Simulation summary

Task: estimate the transition-state theory on HSE06-D3(BJ)//r2SCAN+rVV10 result for the reaction [C2H6N]* + Ru(tmm)(CO)3 → [C2H6N]Ru(tmm)(CO)2* + CO (Ru(tmm)(CO)3 = tricarbonyl(trimethylenemethane)ruthenium) at a full inhibitor layer of (dimethylamino)trimethylsilane (bound by SiMe3(NMe2) → SiC3H9* + C2H6N*; 0.7 per nm²) on dried amorphous SiO2, with strained, exposed Si and 1.4 free OH per nm² (1.45 nm² cell, gas at 10 Pa) (remark: not checked against measurements; an unconfirmed saddle; one patch of a glass that a learned potential made; the slab has a lower form; with estimated vibrations).
Answer: log10 of the net rate per site in s⁻¹, ignoring competing reactions (150 °C) -19.4, log10 of the net rate per site in s⁻¹, ignoring competing reactions (250 °C) -15.9 and log10 of the net rate per site in s⁻¹, ignoring competing reactions (350 °C) -13.5

Task: estimate the transition-state theory on optB88-vdW//r2SCAN+rVV10 result for bis(acetylacetonato)dicarbonylruthenium adsorbed on a full inhibitor layer of butanethiol (bound by BuSH → C4H9S* + ½ H2; 5.7 per nm²), less one molecule per cell, on clean ruthenium (0001) surface (1.57 nm² of surface per supercell) (remark: not checked against measurements; with estimated vibrations).
Answer: Arrhenius activation energy of molecular desorption (250 °C) 0.95 eV, log10 of the rate constant of molecular desorption in s⁻¹ (150 °C) 7.4, log10 of the rate constant of molecular desorption in s⁻¹ (250 °C) 9.5 and log10 of the rate constant of molecular desorption in s⁻¹ (350 °C) 11.0

Task: estimate the optB88-vdW//r2SCAN+rVV10 result for tetrakis(dimethylamido)molybdenum adsorbed on native oxide of tungsten, modeled as amorphous WO3 with 4.1 OH per nm² (1.46 nm² of surface per supercell) (remark: not checked against measurements; one patch of a glass that a learned potential made).
Answer: molecular adsorption energy (negative if bound) -2.22 eV

Q: What does r2SCAN+rVV10 give for the reaction C2H3O2* + H2O → AcOH + OH* at a full inhibitor layer of acetic acid (bound by AcOH → C2H3O2* + ½ H2; 7.2 per nm²) on clean platinum (111) surface (1.67 nm² of surface per supercell) (remark: this method missed its lab check on layers' densities and losses)?
A: The reaction energy (from the separated reactants to the adsorbed products) is -0.21 eV, the reaction energy (from the separated reactants to the separated products) is 0.94 eV and the desorption energy of the gaseous product is 1.15 eV.

Task: estimate the r2SCAN+rVV10 result for the reaction GaCl3 → GaCl2* + Cl* at a full inhibitor layer of (dimethylamino)trimethylsilane (bound by SiMe3(NMe2) + H* → SiC3H9* + C2H7N; 2.5 per nm²) on a-HfO2 (6.7 OH/nm²) (1.19 nm² of surface per supercell) (remark: one patch of a glass that a learned potential made).
Answer: reacting Ga-O distance at the transition state 1.88 Å, reacting Cl-Hf distance at the transition state 2.79 Å and reacting Ga-Cl distance at the transition state 3.05 Å

Task: estimate the r2SCAN+rVV10 result for the reaction Ru(EtCp)(dmpd) → Ru(EtCp)* + dmpd* (Ru(EtCp)(dmpd) = (2,4-dimethylpentadienyl)(ethylcyclopentadienyl)ruthenium) on clean cobalt (0001) surface (0.84 nm² of surface per supercell) (remark: not checked against measurements).
Answer: reaction energy (from the separated reactants to the adsorbed products) -2.48 eV

Q: What does transition-state theory on r2SCAN+rVV10 give for Mo(CO)6 adsorbed on a full inhibitor layer of 2,2,6,6-tetramethyl-3,5-heptanedione (enol) (bound by Hthd → C11H19O2* + ½ H2; 1.7 per nm²), less one molecule per cell, on clean TiN(100) (1.78 nm² of surface per supercell) (remark: not checked against measurements; its electronic state is in doubt; with estimated vibrations)?
A: The Arrhenius activation energy of molecular desorption (250 °C) is 1.67 eV, the log10 of the prefactor of molecular desorption in s⁻¹ (250 °C) is 18.9, the log10 of the rate constant of molecular desorption in s⁻¹ (150 °C) is -1.0, the log10 of the rate constant of molecular desorption in s⁻¹ (250 °C) is 2.8 and the log10 of the rate constant of molecular desorption in s⁻¹ (350 °C) is 5.4.

Q: What does transition-state theory on optB88-vdW//r2SCAN+rVV10 give for the reaction N-H* + MoCl5 → N-MoCl4* + HCl at a full inhibitor layer of butyltrihydroxysilane (bound by Si(nBu)(OH)3 + NH2* → SiC4H11O3* + NH3; 3.4 per nm²) on amorphous Si3N4 with surface densities of 4.3 NH2 and 4.3 NH per nm² (10 Pa gas pressure, 1.16 nm² cell) (remark: not checked against measurements; a higher saddle may lie on the way; from a constrained structure, not a true saddle; its edge-sharing tetrahedra may be unusually reactive; its electronic state is in doubt; one patch of a glass that a learned potential made; the separated products may be too high; the slab has a lower form; with estimated vibrations)?
A: The log10 of the net rate per site in s⁻¹, ignoring competing reactions (250 °C) is -24.3, the log10 of the net rate per site in s⁻¹, ignoring competing reactions (400 °C) is -19.4 and the log10 of the net rate per site in s⁻¹, ignoring competing reactions (550 °C) is -16.2.

Q: What does transition-state theory on optB88-vdW//r2SCAN+rVV10 give for the reaction [C4H12O3Si]* + Mo(CO)6 → [C4H12O3Si]Mo(CO)5* + CO at a full inhibitor layer of butyltrihydroxysilane (bound by Si(nBu)(OH)3 → SiC4H11O3* + ½ H2; 5.2 per nm²) on clean molybdenum (110) surface (10 Pa gas pressure, 1.54 nm² cell) (remark: not checked against measurements; from a constrained structure, not a true saddle; the final products' energy is unknown; the reference layer relaxed to a lower form; with estimated vibrations)?
A: The log10 of the net rate per site in s⁻¹, ignoring competing reactions (150 °C) is -54.7, the log10 of the net rate per site in s⁻¹, ignoring competing reactions (250 °C) is -44.9 and the log10 of the net rate per site in s⁻¹, ignoring competing reactions (350 °C) is -38.3.

Q: What does rev-vdW-DF2//r2SCAN+rVV10 give for the reaction Ru(EtCp)2 → C14H17Ru* + H* (by C-H scission; Ru(EtCp)2 = bis(ethylcyclopentadienyl)ruthenium) on clean copper (100) surface (1.01 nm² of surface per supercell) (remark: r2SCAN+rVV10 missed its lab check on barriers; crowded by its periodic images)?
A: The activation barrier (from the adsorbed state) is 1.16 eV.

Task: estimate the transition-state theory on optB88-vdW//r2SCAN+rVV10 result for the reaction [C4H9S]* + Ru(EtCp)2 → EtCp* + [C4H9S]Ru(EtCp) (Ru(EtCp)2 = bis(ethylcyclopentadienyl)ruthenium) at a full inhibitor layer of butanethiol (bound by BuSH → C4H9S* + ½ H2; 5.3 per nm²), less one molecule per cell, on W(110), with half a layer of O in threefold hollows (2×1) (1.70 nm² cell, gas at 10 Pa) (remark: not checked against measurements; a lower path may exist; from a constrained structure, not a true saddle; the final products' energy is unknown; the reference layer relaxed to a lower form; with estimated vibrations).
Answer: log10 of the net rate per site in s⁻¹, ignoring competing reactions (150 °C) -47.7, log10 of the net rate per site in s⁻¹, ignoring competing reactions (250 °C) -38.7 and log10 of the net rate per site in s⁻¹, ignoring competing reactions (350 °C) -32.6

Q: What does transition-state theory on HSE06-D3(BJ)//r2SCAN+rVV10 give for HfCl4 adsorbed on a full inhibitor layer of (dimethylamino)trimethylsilane (bound by SiMe3(NMe2) + H* → SiC3H9* + C2H7N; 2.3 per nm²), less one molecule per cell, on hydroxylated rutile SnO2(110) (4.7 terminal and 4.7 bridging OH per nm²) (10 Pa gas pressure, 1.29 nm² cell) (remark: not checked against measurements; sensitive to the slab's thickness; with estimated vibrations)?
A: The log10 of the equilibrium fractional coverage by the intact molecule, ignoring reactions (250 °C) is 0.0.